Computed values

LuBiO$_{3}$ [R3c]
functional: r²SCAN
optical dielectric constant calculated with r2SCAN: 5.16

Na$_{3}$GdCl$_{6}$ [R$\bar{3}$]
functional: r²SCAN
remark: the magnetic order is undecided
largest local moment: 6.95 Bohr magnetons
μ_0M_s: 0.30 T
ferromagnetic stabilization energy relative to the lowest competing magnetic order: 0.0 meV per magnetic atom

CsLiHg$_{2}$Br$_{6}$ [C2/m]
functional: DD-RSH-CAM with spin-orbit coupling
theoretical E$_{g}$: 4.03 eV

SmBiO [P4/nmm]
functional: r²SCAN
remark: 4f moments left out
net spin moment: 0.00 Bohr magnetons per atom

IrSbI [P21/c]
functional: HSE06
theoretical E$_{g}$: 0.00 eV

La3SbSe3 [R3c]
functional: HSEsol
theoretical E$_{g}$^dir: 0.95 eV
theoretical band-gap energy (incl. SOC): 0.88 eV
mass per unit volume: 6.76 g/cc
signed distance to the hull of all other phases (positive above): -1 meV/atom

Tl$_{2}$Fe$_{3}$O$_{3}$(AsO$_{4}$)$_{2}$ [C2]
functional: r²SCAN
remark: the magnetic order is undecided
net spin moment: 0.00 Bohr magnetons per atom

Ba2LaNiO5 [Ima2]
functional: r²SCAN+U
mass per unit volume: 6.32 g/cc
signed distance to the hull of all other phases (positive above): 15 meV/atom

TiMnFe [Cmcm]
functional: r²SCAN
net spin moment: 1.05 Bohr magnetons per atom

Ba$_{2}$YPaO$_{6}$ [R$\bar{3}$]
functional: r²SCAN
net spin moment: 0.00 Bohr magnetons per atom

CsCd$_{2}$Se$_{3}$ [P4$_{1}$2$_{1}$2]
functional: r²SCAN+rVV10
mass per unit volume: 5.12 g/cc
signed distance to the hull of all other phases (positive above): 68 meV/atom
cohesive energy E$_{c}$: 2.77 eV atom⁻¹

Cs$_{2}$Te$_{5}$ [Cmcm]
functional: r²SCAN
net spin moment: 0.00 Bohr magnetons per atom

Rb$_{2}$AgSbI$_{6}$ [P$\bar{3}$]
functional: r²SCAN+rVV10
mass per unit volume: 4.73 g/cc
signed distance to the hull of all other phases (positive above): 28 meV/atom
cohesive energy E$_{c}$: 2.52 eV atom⁻¹

Al$_{3}$SbSe$_{4}$ [P2$_{1}$/m]
functional: r²SCAN+rVV10
ΔH$_{f}$: -0.81 eV atom⁻¹

Na$_{4}$TiSe$_{4}$ [P$\bar{4}$2$_{1}$c]
functional: r²SCAN
mass per unit volume: 3.23 g/cc
signed distance to the hull of all other phases (positive above): 14 meV/atom
cohesive energy E$_{c}$: 3.46 eV atom⁻¹

Sn2IF3 [Cmcm]
functional: r²SCAN+rVV10
ΔH$_{f}$: -1.98 eV atom⁻¹